DFT results

| formula | method | remark | segregation energy of the defect from the NiSi lattice interior (negative = trapped at the boundary) [eV] |
|---|---|---|---|
| diffusion of the pair of substitutional Cu and a vacancy on Si sites along the (110) twin boundary in MnP-type NiSi | r2SCAN | not checked against measurements | -1.34 |